Simulation summary

Hf/N-terminated HfN(100) with adsorbed O$_2$ was studied in optB88-vdW//rev-vdW-DF2 (remark: the same calculation in rev-vdW-DF2 missed its lab check on binding energies; the program warned about an electronic state), where its Gibbs adsorption energy within the harmonic approximation at 200 °C and 10 Pa equals -3.16 eV, its Gibbs adsorption energy within the harmonic approximation at 300 °C and 10 Pa equals -2.91 eV and its Gibbs adsorption energy within the harmonic approximation at 400 °C and 10 Pa equals -2.66 eV.
Within r2SCAN on r2SCAN+rVV10 geometries, the reaction Si-H + H2O → Si-OH + H2 of one molecule with one Si-H bond in amorphous hydrogenated silicon-rich nitride (SiN:H) with 13 atomic percent hydrogen (simulation cell Si$_{52}$N$_{56}$H$_{16}$) (one representative scissile bond of 1.48 Å, first coordination shells: 1 H and 3 N around the attacked Si, 1 Si around the leaving H) (remark: the same calculation in r2SCAN+rVV10 missed its lab check on reaction energies; the glass is a bond-switching model) is found to have a reaction energy (relative to the gas-phase molecule and pristine glass, by-product in the gas phase, negative if exothermic) of -1.13 eV.
the CsCl-type NiAl(110) / 12.1 N atoms per nm² / CsCl-type NiAl(110) junction (listed from the bottom up, close-packed rows parallel) was studied in DFT-r2SCAN (remark: an idealized interface; a lower structure may exist), where its net Bader charge per unit area of the N equals -29.5 e/nm².
Within LAK on r2SCAN geometries, an O atom (bonded to 2 In and 1 Ga; 3.09 Å from the defect) at an O vacancy (charge 0; the missing O was bonded to 2 In and 1 Ga; nearest metals In at 1.4 Å, Ga at 1.7 Å, In at 2.2 Å, Ga at 3.7 Å and Ga at 3.7 Å) in InGaZnO$_4$ in the amorphous state (remark: such values missed their lab check; a learned potential made the glass) is found to have a ¹⁷O QCC (C_Q) of 4.72 MHz.